DFT results

SevenNet-l3i5 (machine-learned potential) gives RuCo2(0001) surface (No. 164) (18.3 Å thick film) (remark: not the ground state) a surface energy per unit area of 3.75 J/m2.

DFT-r2SCAN predicts that TiMo2 (No. 69) has an electronic DOS in a window of about ±0.2 eV centered on the Fermi energy of 0.977 states/eV per atom and a mean Fermi speed of 4.724 10⁵ m/s.

DFT-PBEsol gives Y3SbP2 (No. 71) an E_form of -1.46 eV atom⁻¹.

PBE+D3(BJ) gives a sheet of 3R-NbSe2 (R3m) (4 layers) a mean NN distance of 2.595 Å, a thickness d from the bottommost to the topmost atom of 22.09 Å and a mean layer spacing of 6.235 Å.

DFT-PBEsol gives rock-salt CsI(001) surface (11.5 Å thick film) a calculated minimum direct band gap of 3.946 eV. Experimentally, bulk CsI (Pm-3m) has a band gap of 6.2 eV.

DFT (LDA) predicts that chalcopyrite AgGaS2(110) surface (No. 122) (5.9 Å thick film) has a calculated minimum direct band gap of 1.658 eV. Measurements on bulk AgGaS2 (I-42d) find a band gap of 2.7 eV (300 K, thermal gap).

LAK gives C replacing N in Zr2N (No. 136) (1/8 substitution) (remark: doubtful: it includes the strain energy of another functional's geometry) an energy of substitution of 1.81 eV.

DFT-PBEsol gives neutral antisite Mg on the Li sublattice (site 1 of 6) in Li11Mg (No. 187) (in the lithium-rich limit, using a cell of 48 atoms) a defect formation energy of -0.08 eV.

DFT-PBE gives Li replacing Mg in MgGeP2 (No. 122) (1/8 substitution) a unit-cell parameter a of 5.809 Å, a c of 10.61 Å, an average of the 4 shortest interatomic distances from the doping site of 2.479 Å and a lattice volume change on a per-atom basis of -0.764 %.

DFT-PBE predicts that a neutral S-on-Ta antisite (next to 6 Se) in TaNbSSe3 (P3m1) (36-atom cell) has an electronic DOS in a window of about ±0.4 eV centered on the Fermi energy of 0.604 states/eV per atom.

HSEsol gives neutral antisite Si on the Mg sublattice in MgZnSiO4 (No. 74) (28 atoms per supercell) a calculated largest gap near EF of 2.253 eV and a calculated occupied-unoccupied gap of 1.963 eV.

MACE-MPA-0 (machine-learned potential) predicts that Li3Si2 (No. 127) has an E_form of -0.14 eV atom⁻¹.